Q: What does r2SCAN give for an aluminum–copper defect pair (Al(Zn)–Cu(Zn)) in B4 zinc oxide (net charge 0 e) (remark: such values missed their lab check)?
A: The initial-state O 1s binding-energy shift from the perfect crystal (one atom 3.4 Å from the defect's centre, the higher in value of 2 sorts there) is 0.35 eV.

Q: What does optB86b-vdW on r2SCAN geometries give for vacancy-mediated palladium diffusion in titanium disilicide (TiSi2) (space group Cmcm, #63) (on the Si site, paired with a V_Si, axes a < c < b, rich limits from the pure elements or spontaneous vacancy formation, competing phases ignored) (remark: the same calculation in r2SCAN missed its lab check; diffusion in real samples may be far faster)?
A: The activation energy of diffusion with equilibrium vacancies (Ti-rich) is 1.27 eV and the activation energy of diffusion with equilibrium vacancies (Si-rich) is 2.12 eV.

Q: What does r2SCAN+rVV10 give for a 3-atom Co cluster on Si(111), with one H on each top Si atom (lowest form found, including any reaction with the surface) (remark: this method missed its lab check; an atom lies within the surface; the lowest form lies wholly beneath the top layer; it reacts with the surface, and a lower structure may well be missing)?
A: The binding energy per atom against isolated adatoms (positive if bound) is 0.37 eV.

Q: What does HSE06 on r2SCAN geometries give for an O atom (bonded to 3 In and 1 Ga at 1.96 to 2.25 Å) in amorphous InGaO_x (In/Ga = 2/1) (undefected host, quenched structure no. 5) (remark: such values missed their lab check; a learned potential made the glass)?
A: The quadrupole coupling C_Q of ¹⁷O is -2.22 MHz.